formula & symmetry & expt. & method & remark & E_f [eV per atom] \\
\hline
ZrTiPtSe6 & P3m1, #156 & - & DFT-LDA & doubtful: it includes the strain energy of another functional's geometry & -0.9 \\
MoRuNiAl & F-43m, #216 & - & PET-OMat-S (machine-learned potential) & - & -0.2 \\
Ca2AgInTe4 & I-42m, #121 & - & HSE & - & -1.0 \\
AgAsSe2 & R3m, #160 & AgAsSe2 (phase not stated): formation enthalpy = -54.4 kJ/mol (298 K, EMF) & PET-OMAD-S (machine-learned potential) & - & -0.1 \\